First-principles data

Compound, Symmetry, Theory, Result
Nb2WTaC4, Cm, DFT-PBEsol, minimum optical phonon frequency ω_min at the Γ point (imaginary modes negative) 116.7 cm^-1; λ_ep 0.758; mean free path of electrons at 300 K 2.337 nm
MgTiN2, I41/amd, hybrid DFT (HSE06), computed E_gap 0.8 eV
hexagonal C1 Mo1 N1 Ti1, #174, BEEF-vdW, formation energy -0.5 eV atom⁻¹
trigonal Ga1 N3 Sc2, #164, PBE0-1/3, computed E_gap 3.2 eV